Simulation summary

Crystal	Space group	Case	Theory	Remark	Result
GaN	-	(110) film, about 10 Å thick, with Al for the outermost Ga	PBEsol	-	mean NN distance 1.877 Å; thickness t measured between outermost atomic centres 7.863 Å; minimum distance d_min from a substitution site to any atom in the rest of the slab 1.798 Å
Al2CS	P3m1	(11-20) surface, 5.2 Å film	PBE	-	mean NN distance 2.005 Å; film thickness t from the outermost nuclear positions 3.821 Å; smallest interatomic separation 1.854 Å
O5 Ta1 V1(010) surface	P2₁/m	slab thickness = 9.3 Å	PBEsol	-	mean NN distance 1.788 Å; film thickness t from the outermost nuclear positions 8.527 Å; smallest interatomic separation 1.587 Å
γ-indium monoselenide	R3m	two-dimensional (2D) nanosheet, number of layers: 3	PBE+D3(BJ)	-	mean NN distance 2.661 Å; thickness t measured between outermost atomic centres 21.98 Å; mean interlayer spacing ⟨d⟩ 8.304 Å
η2-AlCu(100) surface	-	slab thickness = 10.9 Å	PBE	-	mean NN distance 2.465 Å; film thickness t from the outermost nuclear positions 9.699 Å; smallest interatomic separation 2.344 Å
HfMoSi	Pnma	(100) surface, 3.5 Å film	PBEsol	-	mean NN distance 2.543 Å; film thickness t from the outermost nuclear positions 2.259 Å; smallest interatomic separation 2.513 Å
In4 K1(100) surface	I4/mmm	slab thickness = 7.4 Å	PBE	-	mean NN distance 3.173 Å; film thickness t from the outermost nuclear positions 5.412 Å; smallest interatomic separation 2.960 Å
tantalum mononitride	-	thin film exposing the (112̄0) face, t ≈ 9 Å, outermost Ta atoms replaced with W	PBE	-	mean NN distance 2.150 Å; thickness t measured between outermost atomic centres 7.098 Å; minimum distance d_min from a substitution site to any atom in the rest of the slab 2.046 Å
ordered In₀.₂₅Ga₀.₅Al₀.₂₅P(010) surface	Cm	slab thickness = 9.8 Å	PBEsol	-	mean NN distance 2.357 Å; film thickness t from the outermost nuclear positions 8.482 Å; smallest interatomic separation 2.291 Å
Ag1 Cl4 In1	C2/m	two-dimensional (2D) nanosheet, number of layers: 2	PBE+D3(BJ)	-	mean NN distance 2.560 Å; thickness t measured between outermost atomic centres 8.807 Å; mean interlayer spacing ⟨d⟩ 5.792 Å
inverse Heusler Mn₂RuSi(110) surface	-	slab thickness = 8.1 Å	PBEsol	doubtful	mean NN distance 2.438 Å; film thickness t from the outermost nuclear positions 6.236 Å; smallest interatomic separation 2.392 Å
CuPt-ordered In₀.₅Ga₀.₅Sb(112̄0) surface	-	slab thickness = 4.5 Å	PBE	-	mean NN distance 2.695 Å; film thickness t from the outermost nuclear positions 3.065 Å; smallest interatomic separation 2.644 Å
CdI2-type FeBr2	P-3m1	sheet, 2 layers	rev-vdW-DF2	-	mean NN distance 2.602 Å; thickness t measured between outermost atomic centres 9.244 Å; mean interlayer spacing ⟨d⟩ 6.225 Å
tantalum diarsenide(100) surface	C2/m	slab thickness = 8.1 Å	r2SCAN	-	mean NN distance 2.608 Å; film thickness t from the outermost nuclear positions 6.888 Å; smallest interatomic separation 2.531 Å
ordered AlTe₀.₅Se₀.₅	R3m	two-dimensional (2D) nanosheet, number of layers: 2	PBE+D3(BJ)	-	mean NN distance 2.550 Å; thickness t measured between outermost atomic centres 13.32 Å; mean interlayer spacing ⟨d⟩ 8.308 Å
InAlSb2	R3m	(11-20) surface, 4.5 Å film	PBEsol	-	mean NN distance 2.674 Å; film thickness t from the outermost nuclear positions 3.038 Å; smallest interatomic separation 2.628 Å
vanadium dioxide	-	thin film exposing the (100) face, t ≈ 9 Å, outermost O atoms replaced with S	PBEsol	-	mean NN distance 1.902 Å; thickness t measured between outermost atomic centres 9.819 Å; minimum distance d_min from a substitution site to any atom in the rest of the slab 2.245 Å
Al1 N3 Sc2(010) surface	Immm	slab thickness = 4.5 Å	PBE	-	mean NN distance 2.093 Å; film thickness t from the outermost nuclear positions 2.450 Å; smallest interatomic separation 2.026 Å
rock-salt PbTe	Fm-3m	(110) surface, 13.6 Å film	PBEsol	-	mean NN distance 3.065 Å; film thickness t from the outermost nuclear positions 11.66 Å; smallest interatomic separation 3.042 Å
ordered Sn₀.₅Ge₀.₅O₂(010) surface	Cmmm	slab thickness = 6.6 Å	PBE	-	mean NN distance 1.945 Å; film thickness t from the outermost nuclear positions 6.097 Å; smallest interatomic separation 1.855 Å
C1 Hf1 W1	-	thin film exposing the (112̄0) face, t ≈ 8 Å, outermost Hf atoms replaced with Ta	PBEsol	-	mean NN distance 2.100 Å; thickness t measured between outermost atomic centres 6.141 Å; minimum distance d_min from a substitution site to any atom in the rest of the slab 2.096 Å
C1 Hf2 N1 Ti2(010) surface	Cmmm	slab thickness = 3.8 Å	PBE	-	mean NN distance 2.138 Å; film thickness t from the outermost nuclear positions 2.971 Å; smallest interatomic separation 2.094 Å
silver pertechnetate(001) surface	I4₁/a	slab thickness = 5.5 Å	LDA	-	mean NN distance 1.813 Å; film thickness t from the outermost nuclear positions 4.708 Å; smallest interatomic separation 1.701 Å
scandium mononitride	-	thin film exposing the (001) face, t ≈ 11 Å, outermost Sc atoms replaced with In	PBEsol	-	mean NN distance 2.230 Å; thickness t measured between outermost atomic centres 9.141 Å; minimum distance d_min from a substitution site to any atom in the rest of the slab 2.236 Å
Cu1 Ni1 Ti1(110) surface	I4mm	slab thickness = 8.9 Å	PBE	-	mean NN distance 2.465 Å; film thickness t from the outermost nuclear positions 6.694 Å; smallest interatomic separation 2.384 Å
D019 Mg₀.₇₅Cd₀.₂₅(0001) surface	-	slab thickness = 5.1 Å	PBE	-	mean NN distance 3.104 Å; film thickness t from the outermost nuclear positions 2.594 Å; smallest interatomic separation 3.104 Å
CuTaS3	Pnma	(001) surface, 5.8 Å film	PBEsol	-	mean NN distance 2.254 Å; film thickness t from the outermost nuclear positions 3.784 Å; smallest interatomic separation 2.241 Å
Fe1 Mn1(110) surface	P4/mmm	slab thickness = 6.9 Å	PBEsol	doubtful	mean NN distance 2.318 Å; film thickness t from the outermost nuclear positions 5.024 Å; smallest interatomic separation 2.298 Å
Cs2GeCl6	Fm-3m	(111) surface, 22.8 Å film	LDA	-	mean NN distance 2.558 Å; film thickness t from the outermost nuclear positions 19.90 Å; smallest interatomic separation 2.288 Å
Ag1 Na2 Sn1(101̄0) surface	P6₃/mmc	slab thickness = 12.6 Å	PBE	-	mean NN distance 2.972 Å; film thickness t from the outermost nuclear positions 10.90 Å; smallest interatomic separation 2.713 Å
lithium metatitanate(010) surface	Immm	slab thickness = 7.9 Å	PBEsol	-	mean NN distance 1.927 Å; film thickness t from the outermost nuclear positions 6.269 Å; smallest interatomic separation 1.769 Å
WTiC2	P-6m2	(11-20) surface, 3.6 Å film	PBEsol	-	mean NN distance 2.025 Å; film thickness t from the outermost nuclear positions 2.919 Å; smallest interatomic separation 1.930 Å